Si₂N₂O glass, reaction Si-O + CH3OH → Si-OCH3 + H-O of one molecule with one Si-O bond, at one 1.64 Å bond picked as typical, with the attacked Si bonded to 1 O and 3 N, and the leaving O to 2 Si at an angle of 128° to the bond by transition-state theory on r2SCAN+rVV10 (remark: not checked against measurements; a learned potential made the glass; other bonds change too; the attacked bond doesn't fully break; no tunnelling or back reaction) → base-10 logarithm of the per-bond reaction rate in s⁻¹ under equilibrium with the gas phase (p = 1 bar, T = 400 °C) -22.3, base-10 logarithm of the per-bond reaction rate in s⁻¹ under equilibrium with the gas phase (p = 1 bar, T = 900 °C) -11.3
W (bcc) sigma-5 (210)[001] symmetric tilt boundary containing Sn, one solute atom per 0.90 nm² by r2SCAN meta-GGA (remark: this method missed its lab check) → segregation energy at the most stable site, relative to a substitutional site in bulk W (negative = favorable segregation) -1.30 eV
F-terminated α-quartz SiO₂(0001) (9.7 F/nm²), etch step (*O)2SiF2 + HF(g) + NH3(g) → (*O)SiF3 + *OH + NH3(g) (HF breaking the Si-O back bond, with NH3 as the proton's relay), 1.44 nm² cell by rev-vdW-DF2//r2SCAN+rVV10 (remark: r2SCAN+rVV10 missed its lab check on barriers; a barrierless path may exist; a better way to the gas may need less; a higher saddle may lie on the way; the saddle covers only a later part of the step) → effective barrier (largest energy rise from an earlier to a later state along the pathway, including desorption) 0.86 eV
H₃PO₄-promoted aqueous-phase hydrolysis of the Si-O linkage in the Si(OH)₃-OSi(OH)₂F cluster representing SiO₂, 3 further explicit waters, etchant at 1 mol/L, associative path by PBE0-D3(BJ)/SMD//B3LYP-D4 (remark: this method missed its lab check; the change with temperature is unreliable) → log10 of the Eyring rate constant per bond (s⁻¹) at 80 °C and 1 M etchant 1.6, log10 of the Eyring rate constant per bond (s⁻¹) at 160 °C and 1 M etchant 1.5
amorphous ternary oxide containing gallium and zinc in a mole ratio of 1 to 1, O atom (bonded to 2 Ga and 1 Zn; 2.84 Å from the defect) at interstitial H (charge -1; as a hydroxyl; nearest metals Zn at 2.2 Å, Zn at 2.4 Å, Ga at 2.5 Å, Ga at 3.0 Å and Ga at 3.0 Å) by r2SCAN meta-GGA (remark: not checked against measurements; a learned potential made the glass; metals trap two of the electrons; includes a lasting rearrangement of the glass; without the cell's charged background, about 0.2 eV higher per unit of positive charge; with the core hole its sign may differ) → O 1s binding energy shift in the initial-state approximation, relative to the O mean in the pristine film 0.00 eV, initial-state chemical shift of the O 1s XPS binding energy from the same atom's defect-free value 0.02 eV
As-substituted InGaZnO₄ (R3m, 11.1% of the In sublattice, 1.4×10²¹ cm⁻³), crystal with Ga and Zn in separate layers, periodic array of neutral dopants, at the undoped r2SCAN lattice, site symmetry m, no spin-orbit coupling by r2SCAN meta-GGA (remark: not checked against measurements; another form is close in energy, and other methods may prefer it) → calculated centre of gravity of the impurity band in the band gap above the top of the valence band 0.82 eV, calculated E_bottom(in-gap impurity band) − EV 0.55 eV, calculated top of the impurity band in the band gap, measured from the valence band maximum 0.87 eV, proportion of in-gap impurity band states occupied by electrons 100 %, As-projected weight of the in-gap impurity band 23 %, contribution from the neighbours of As to the impurity band in the band gap 60 %
4H-SiC (space group P6₃mc), Sn incorporated on the Si sublattice, 4H polytype, hexagonal (h) Si site, neutral by PBEsol (partly with r2SCAN force constants) + T-matrix (remark: not checked against measurements; from a small supercell, whose images affect the defect strongly) → lowest frequency of resonant phonon scattering, identified from phase shifts, sharp or broad 4.6 THz
Sb adatom on single-layer 1T-PtSe₂, unreacted with the surface by DFT (PBEsol) (remark: the same calculation in r2SCAN+rVV10 missed its lab check; the intact adatom is only metastable) → −E_ads, relative to the free atom (positive for stable adsorption) 0.91 eV
isolated W_ad on Mo(110) (biaxial tension, ε = 1.5%) by transition-state theory on PBEsol with r2SCAN+rVV10's prefactor (remark: not checked against measurements) → hopping rate per path in the easiest direction at 25 °C 0.75 s⁻¹, hopping rate per path in the easiest direction at 100 °C 220 s⁻¹, hopping rate per path in the easiest direction at 250 °C 150000 s⁻¹, hopping rate per path in the easiest direction at 400 °C 5.3e+06 s⁻¹
amorphous mixed oxide of indium, gallium and zinc in the atomic proportions 3:1:2, O atom (bonded to 3 In and 1 Zn; 3.78 Å from the defect) at an O vacancy (charge 0; the missing O was bonded to 3 In and 1 Ga; nearest metals In at 1.9 Å, In at 2.1 Å, In at 2.3 Å, Ga at 2.9 Å and Zn at 3.3 Å) by HSE06 on r2SCAN geometries (remark: such values missed their lab check; a learned potential made the glass) → NQCC C_Q for ¹⁷O 3.53 MHz
ordered Hf₀.₅Zr₀.₅O₂ (space group Cmmm), Re incorporated on the Hf sublattice by r2SCAN with HSE06 band edges → zero-phonon energy for electron capture at a centre of charge +1 2.83 eV, lattice reorganization energy λ (e⁻ capture, initial q = +1) 0.90 eV, average phonon energy for electron capture in charge state +1 84 meV, lower bound on the HR factor for electron capture at charge +1 10.7, classical energy barrier to non-radiative electron capture by the defect in charge state +1 1.04 eV, PL band width W(300 K) for electron capture by the +1 state 0.67 eV
diamond cubic Si, Au–Mn defect pair (Au(Si)–Mnᵢ), charge -1, spin 5/2, about C3v symmetry, nucleus: Si with 3 Si at 2.32 Å and 1 Au at 2.33 Å, 4.84 Å from the atom with the most spin by HSE06 hybrid DFT (remark: sensitive to the k-mesh; the isotropic part lacks core polarization) → ²⁹Si isotropic hf coupling (Axx + Ayy + Azz)/3 4.16 MHz, silicon-29 dipolar hyperfine coupling constant (A∥ − A_iso)/2 0.13 MHz
wurtzite AlN (space group P63mc), B on Al's site next to Ca on Al's site, charge +1, spin 1, about C1 symmetry, nucleus: N with 3 Al at 1.90 to 1.92 Å and 1 Ca at 2.25 Å, 3.15 Å from the atom with the most spin by HSE06 hybrid DFT → a_iso(¹⁴N) 11.0 MHz, ¹⁴N anisotropic hyperfine constant b (A∥ = a + 2b) 17.6 MHz, ¹⁴N nuclear quadrupole coupling constant 5.18 MHz, asymmetry of the EFG tensor 0.03, integrated spin magnetization in the atom's Voronoi volume 0.744 electrons, atomic s spin population ρs (PAW sphere) 0.017 electrons
HfSiO₄ glass, reaction Hf-O + H2S → Hf-SH + H-O of one molecule with one Hf-O bond, at one 2.09 Å bond picked for a low transition state, with the attacked Hf bonded to 6 O, and the leaving O to 3 Hf at angles of 97° and 151° to the bond, with the molecule beside it, before it reacts by r2SCAN+rVV10 (remark: a learned potential made the glass) → leaving-group distance d(Hf–O_lg) at the attacked Hf 2.09 angstrom, distance between the attacked Hf and the S of the molecule 2.72 angstrom, r(S_mol···H_transferred) 1.35 angstrom, separation between the departing oxygen and the hydrogen being transferred 3.21 angstrom
the gas-phase silylation Pt(MeCp)(CH3)3 + Si2Cl6 → Pt(SiCl3)(MeCp)(CH3)2 + SiCl3CH3 by r2SCAN-D4//ωB97X-D3(BJ) (remark: not checked against measurements; part of the path wasn't followed, so the barrier may be higher; a far lower saddle may exist) → enthalpic barrier at 298 K from infinitely separated reactants along the singlet reaction path 205.8 kJ mol⁻¹
amorphous In-Zn oxide (In:Zn = 1:1), In atom (bonded to 6 O; 3.75 Å from the defect) at an O vacancy holding two H (charge 0; as two H on metals; the missing O was bonded to 2 In and 2 Zn; nearest metals Zn at 2.0 Å, In at 2.1 Å, Zn at 2.5 Å, In at 2.7 Å and In at 3.4 Å) by r2SCAN meta-GGA (remark: not checked against measurements; a learned potential made the glass; the structure isn't a minimum in HSE06; with the core hole its sign may differ) → In 1s binding energy shift in the initial-state approximation, relative to the In mean in the pristine film 0.26 eV, initial-state chemical shift of the In 1s XPS binding energy from the same atom's defect-free value 0.03 eV